First-principles data

Formula	System	Theory	Remark	Result
the reaction Ru(acac)(CO)* → Ru(acac)* + CO* on Al-terminated RuAl(100)	acac: acetylacetonate	optB88-vdW//rev-vdW-DF2	the same calculation in rev-vdW-DF2 missed its lab check; the saddle has no imaginary mode on a rigid slab; the barrier may be too low, as DFT didn't follow the whole path	activation barrier relative to the adsorbed reactant 2.37 eV
the reaction Al(N(CH3)2)F* → Al(N(CH3)2)* + F* on Al/Ni-terminated NiAl(110)	-	optB88-vdW//rev-vdW-DF2	the same calculation in rev-vdW-DF2 missed its lab check; the top lies below the separated reactants or products	activation barrier relative to the adsorbed reactant 1.05 eV
CN* -> C* + N* on Al-terminated Al3Ta(110)	-	RPBE//rev-vdW-DF2	-	activation barrier relative to the adsorbed reactant 1.58 eV
the reaction HCHO* → CH2* + O* on Ir(111) precovered with 13.6 F per nm²	1.03 nm² cell	optB88-vdW//rev-vdW-DF2	the same calculation in rev-vdW-DF2 missed its lab check on clean surfaces' barriers; the barrier may be too high, as the path starts above the reactants' lowest state	activation barrier relative to the adsorbed reactant 1.59 eV; reverse reaction barrier with respect to separately adsorbed products 0.17 eV
ligand loss from Al(N(CH3)2)2I* to give Al(N(CH3)2)I* and N(CH3)2* on aluminum-terminated γ-TiAl(110)	-	RPBE//rev-vdW-DF2	-	activation barrier relative to the adsorbed reactant 0.74 eV; transition-state energy relative to the gas-phase reactant -0.66 eV
bond scission of adsorbed SiF3CH3 that gives CH3* and SiF3* on the Si-terminated (111) surface of NiSi2	-	rev-vdW-DF2	this method missed its lab check	activation barrier relative to the adsorbed reactant 1.77 eV; transition-state energy relative to the gas-phase reactant 1.50 eV
the reaction MoO2(NH)Cl* → MoO2(NH)* + Cl* on Mo/N-terminated β-Mo2N(001)	-	optB88-vdW//rev-vdW-DF2	the same calculation in rev-vdW-DF2 missed its lab check; the program warned about an electronic state	activation barrier relative to the adsorbed reactant 0.20 eV
reaction tmeda* → CH3N(CH2)CH2CH2N(CH3)CH3* + H* on Al/Co-terminated CoAl(110)	tmeda: tetramethylethylenediamine	r²SCAN+rVV10//rev-vdW-DF2	the same calculation in rev-vdW-DF2 missed its lab check; the slab's lower magnetic state isn't used	activation barrier relative to the adsorbed reactant 0.55 eV; transition-state energy relative to the gas-phase reactant -0.85 eV
Mo(CH3NCH2)_ads → Mo_ads + CH3NCH2_ads on molybdenum (321)	-	rev-vdW-DF2	this method missed its lab check; an earlier saddle may be higher	activation barrier relative to the adsorbed reactant 0.29 eV
SiH* dissociation into H* and Si* on SiCl-covered Rh(111) (SiCl coverage 7.0 nm⁻²)	cell cross-section 1.01 nm^2	rev-vdW-DF2	this method missed its lab check on clean surfaces' barriers; the barrier may be too high, as the path starts above the reactants' lowest state; the layer rearranges into a higher form than its reference, and a lower one may exist	activation barrier relative to the adsorbed reactant 0.92 eV; reverse reaction barrier with respect to separately adsorbed products 0.89 eV
CH3CH2CH3* dissociation to CH3CH2CH2* + H* at the (111) surface of nickel	-	optB88-vdW//rev-vdW-DF2	the same calculation in rev-vdW-DF2 missed its lab check	activation barrier relative to the adsorbed reactant 0.84 eV; transition-state energy relative to the gas-phase reactant 0.40 eV
the reaction RhCp(CO)* → Rh(CO)* + (Cp)* on Si-terminated MnP-type RhSi(011) (axes b < a < c)	-	RPBE//rev-vdW-DF2	a much lower path may exist; DFT didn't follow the whole path	activation barrier relative to the adsorbed reactant 1.61 eV
reaction HI* → H* + I* on N-terminated ε-TaN(10-11)	-	rev-vdW-DF2	this method missed its lab check	activation barrier relative to the adsorbed reactant 0.18 eV; transition-state energy relative to the gas-phase reactant -0.94 eV
the reaction CHCCHCCH* → CHCCHCC* + H* on Ru(0001)	-	RPBE//rev-vdW-DF2	-	activation barrier relative to the adsorbed reactant 0.89 eV
CH3CH2CH2(ads) → CH3CH2CH(ads) + H(ads) on Si-terminated Mo3Si(110)	-	RPBE//rev-vdW-DF2	-	activation barrier relative to the adsorbed reactant 0.96 eV
the reaction CH2CHCH* → CHCHCH* + H* on Ni/Si-terminated NiSi(111)	-	RPBE//rev-vdW-DF2	-	activation barrier relative to the adsorbed reactant 0.90 eV
the reaction Al(CH3)3I* → Al(CH3)2I* + CH3* on Al-terminated Al3Ti(110)	-	rev-vdW-DF2	this method missed its lab check; only an estimate, as no saddle converged	activation barrier relative to the adsorbed reactant 0.38 eV
reaction SiC* → C* + Si* on Ni-terminated δ-Ni2Si(100) (axes b < a < c)	-	r²SCAN+rVV10//rev-vdW-DF2	the same calculation in rev-vdW-DF2 missed its lab check; the surface itself rearranges	activation barrier relative to the adsorbed reactant 0.30 eV
CoCl2* dissociation to CoCl* + Cl* at the (0001) surface of cobalt	-	rev-vdW-DF2	this method missed its lab check; it probably has a faster way to split	activation barrier relative to the adsorbed reactant 0.23 eV; transition-state energy relative to the gas-phase reactant -3.15 eV
the reaction cyclo[CCHCHCHCH]* → CHCHCHCHC* on Al/Rh-terminated RhAl(110)	-	r²SCAN+rVV10//rev-vdW-DF2	the same calculation in rev-vdW-DF2 missed its lab check; the saddle has no imaginary mode on a rigid slab	activation barrier relative to the adsorbed reactant 1.10 eV
surface reaction CNH(ads) → NH(ads) + C(ads) on the Si/Ti-terminated (131) face of C54-TiSi2 (lattice parameters a < b < c)	-	rev-vdW-DF2	this method missed its lab check	activation barrier relative to the adsorbed reactant 1.24 eV
CF3C(O)CC(O)O* dissociation to CF3C(O)CCO* + O* at the (111) surface of copper	-	rev-vdW-DF2	this method missed its lab check	activation barrier relative to the adsorbed reactant 0.54 eV
the reaction PH* → H* + P* on Si-terminated tetragonal MoSi2(112)	-	rev-vdW-DF2	this method missed its lab check; the surface itself rearranges; the barrier may be too low, as DFT didn't follow the whole path	activation barrier relative to the adsorbed reactant 0.16 eV
CH2C* dissociation to CHC* + H* at the (110) surface of tungsten	-	r²SCAN+rVV10//rev-vdW-DF2	the same calculation in rev-vdW-DF2 missed its lab check	activation barrier relative to the adsorbed reactant 0.11 eV
surface reaction CHOH* → HCO* + H* on the Si-terminated PtSi(011) surface (axes b < a < c)	-	rev-vdW-DF2	this method missed its lab check	activation barrier relative to the adsorbed reactant 0.40 eV
*CH3CH2CH2CH → *CH3CH2CH2C + *H on t-WSi2(112) (tetragonal phase, Si-terminated)	-	RPBE//rev-vdW-DF2	-	activation barrier relative to the adsorbed reactant 0.80 eV
HCHO(ads) → HCO(ads) + H(ads) on Al-terminated θ-phase CuAl2(001)	-	rev-vdW-DF2	this method missed its lab check	activation barrier relative to the adsorbed reactant 1.53 eV; transition-state energy relative to the gas-phase reactant -1.01 eV
reaction CHC* → CH* + C* on Si-terminated ZrSi2(021) (axes c < a < b)	-	rev-vdW-DF2	this method missed its lab check	activation barrier relative to the adsorbed reactant 1.15 eV
elementary step CH3CO* + * → CH3* + CO* on Pt(111)	-	optB88-vdW//rev-vdW-DF2	the same calculation in rev-vdW-DF2 missed its lab check	activation barrier relative to the adsorbed reactant 1.38 eV